formula & space group & system & method & remark & result \\
\hline
CaMg$_2$Sb$_2$ & P$\bar{3}$m1 & gap: HSE06, wavelength: 365, period: 100, width: 30, height: 150 & an index that was given by hand & a lower bound, with an index that was given by hand & WGP ER (λ = 365 nm) 67.6 dB \\
Os$_2$IrSi$_4$ & I4$_1$/a & - & Meep, on r2SCAN & - & WGP ER (λ = 365 nm) 38.8 dB; transmission of the wire grid at 365 nm 61 % \\
Sb4Se5S & P21 & - & Meep, on r2SCAN+rVV10 with the gap of HSE06 & - & WGP ER (λ = 365 nm) 39.3 dB; transmission of the wire grid at 365 nm 58 % \\
Li$_4$In$_7$AlGe$_4$Sb$_4$ & R3m & - & Meep, on r2SCAN+rVV10 with the gap of HSE06 & - & WGP ER (λ = 365 nm) 55.5 dB; transmission of the wire grid at 365 nm 58 % \\
Ta$_2$N & P4$_2$/mnm & - & Meep, on r2SCAN & - & WGP ER (λ = 365 nm) 31.5 dB; transmission of the wire grid at 365 nm 66 % \\
GaGe3Si4 & Pmm2 & - & Meep, on r2SCAN & - & WGP ER (λ = 365 nm) 42.2 dB; transmission of the wire grid at 365 nm 50 % \\
Re$_3$H & R$\bar{3}$c & gap: HSE06, wavelength: 365, period: 100, width: 30, height: 150 & an index that was given by hand & with an index that was given by hand & WGP ER (λ = 365 nm) 51.2 dB; transmission of the wire grid at 365 nm 60 %; optical constant n of the film at a wavelength of 365 nm 3.83; optical constant k of the film at 365 nm 2.69 \\
VRe$_2$B & Cmcm & - & Meep, on r2SCAN & - & WGP ER (λ = 365 nm) 43.9 dB; transmission of the wire grid at 365 nm 62 % \\
Hf4Ru7As6 & Amm2 & - & Meep, on r2SCAN & - & WGP ER (λ = 365 nm) 36.3 dB; transmission of the wire grid at 365 nm 64 % \\
Dy12Pb3SnB4 & Im-3m & - & Meep, on r2SCAN & - & WGP ER (λ = 365 nm) 41.1 dB; transmission of the wire grid at 365 nm 64 % \\
perovskite-type YRh$_3$B & - & - & Meep, on r2SCAN+rVV10 & - & WGP ER (λ = 365 nm) 25.7 dB; transmission of the wire grid at 365 nm 66 % \\
Nd$_3$Dy$_3$Pb$_2$C$_2$ & R$\bar{3}$m & - & Meep, on r2SCAN & - & WGP ER (λ = 365 nm) 35.4 dB; transmission of the wire grid at 365 nm 64 % \\
Ag$_2$CuO$_4$ & P2$_1$/c & - & Meep, on r2SCAN+U with the gap of HSE06 & - & WGP ER (λ = 365 nm) 34.4 dB; transmission of the wire grid at 365 nm 64 % \\
IrTe$_3$ & P2$_1$/c & gap: HSE06, wavelength: 365, period: 100, width: 30, height: 150 & Meep, on r2SCAN+rVV10 & - & WGP ER (λ = 365 nm) 43.8 dB; transmission of the wire grid at 365 nm 62 % \\
Ag$_6$PbSnGe$_6$Si$_2$P$_{12}$ & Cm & - & Meep, on r2SCAN with the gap of HSE06 & a lower bound & WGP ER (λ = 365 nm) 67.6 dB \\
Hf$_3$TiNi$_4$Ge$_4$ & I$\bar{4}$2m & - & Meep, on r2SCAN with the gap of HSE06 & - & WGP ER (λ = 365 nm) 62.9 dB; transmission of the wire grid at 365 nm 57 % \\
Ag3CuO6 & P1 & - & Meep, on r2SCAN+U with the gap of HSE06 & - & WGP ER (λ = 365 nm) 41.1 dB; transmission of the wire grid at 365 nm 60 % \\
Y5ZnSe4 & I4/m & - & Meep, on r2SCAN & - & WGP ER (λ = 365 nm) 9.8 dB; transmission of the wire grid at 365 nm 65 % \\
ScZrCoNiAs$_2$ & R3m & gap: HSE06, wavelength: 365, period: 100, width: 30, height: 150 & an index that was given by hand & with an index that was given by hand & WGP ER (λ = 365 nm) 56.6 dB; transmission of the wire grid at 365 nm 58 %; optical constant n of the film at a wavelength of 365 nm 3.98; optical constant k of the film at 365 nm 2.34 \\
PaOs3B & P63/mmc & - & Meep, on r2SCAN+rVV10 & - & WGP ER (λ = 365 nm) 49.8 dB; transmission of the wire grid at 365 nm 58 % \\
HgCdAs$_2$P$_2$ & Pc & - & Meep, on r2SCAN+rVV10 with the gap of HSE06 & - & WGP ER (λ = 365 nm) 30.1 dB; transmission of the wire grid at 365 nm 65 % \\
Dy3Er3Pb2B2 & R-3m & - & Meep, on r2SCAN & - & WGP ER (λ = 365 nm) 41.9 dB; transmission of the wire grid at 365 nm 63 % \\
LiIn$_2$GeAs & R3m & - & Meep, on r2SCAN+rVV10 & - & WGP ER (λ = 365 nm) 51.9 dB; transmission of the wire grid at 365 nm 60 % \\
La$_6$Al$_{14}$Sn$_{18}$Ge$_2$Sb$_{19}$ & P$\bar{3}$m1 & - & Meep, on r2SCAN & - & WGP ER (λ = 365 nm) 49.3 dB; transmission of the wire grid at 365 nm 60 % \\
W$_3$RuP$_4$ & Pm & - & Meep, on r2SCAN & - & WGP ER (λ = 365 nm) 32.0 dB; transmission of the wire grid at 365 nm 64 % \\
rock-salt PbSe & Fm-3m & - & Meep, on r2SCAN with the gap of HSE06 & - & WGP ER (λ = 365 nm) 39.5 dB; transmission of the wire grid at 365 nm 70 % \\
SrBi$_2$SnS$_5$ & P3m1 & - & Meep, on r2SCAN with the gap of HSE06 & - & WGP ER (λ = 365 nm) 35.4 dB; transmission of the wire grid at 365 nm 59 % \\
MgTiIr$_2$ & Fm$\bar{3}$m & - & Meep, on r2SCAN with the gap of HSE06 & - & WGP ER (λ = 365 nm) 41.7 dB; transmission of the wire grid at 365 nm 63 % \\
Hf$_4$Ni$_4$Ga$_2$SbAs & I$\bar{4}$ & - & Meep, on r2SCAN with the gap of HSE06 & - & WGP ER (λ = 365 nm) 65.6 dB; transmission of the wire grid at 365 nm 58 % \\
C40 NbSi$_2$ & - & - & Meep, on r2SCAN & - & WGP ER (λ = 365 nm) 57.5 dB; transmission of the wire grid at 365 nm 58 % \\
Ti$_3$O$_5$ & C2/m & - & Meep, on r2SCAN+U with the gap of HSE06 & - & WGP ER (λ = 365 nm) 2.3 dB; transmission of the wire grid at 365 nm 89 % \\
LaRu2Sn2 & P4/nmm & - & Meep, on r2SCAN & - & WGP ER (λ = 365 nm) 22.7 dB; transmission of the wire grid at 365 nm 65 % \\